Within DFT-PBE, the neutral V_{S} defect (site 4 of 4) in Cu₃CdS₄ (space group P3m1, #156) (supercell of 32 atoms) is found to have a density of electronic states g(E) within roughly 0.4 eV on either side of the Fermi level of 0.572 states/eV per atom.